Task: estimate the r2SCAN with spin–orbit coupling result for tetragonal MgRbCsF₄ (space group I4mm, no. 107).
Answer: spin-orbit-induced spin splitting in the valence band 0.00 meV and spin splitting ΔCB 0.00 meV

Task: estimate the DFT (r2SCAN) result for rhombohedral Zn₁₅Pt₂Y₂ (space group R3̄m, no. 166).
Answer: shortest Zn–Zn distance 2.53 angstrom, first-neighbor distance r(Pt–Zn) 2.66 angstrom and first-neighbor distance r(Y–Pt) 2.91 angstrom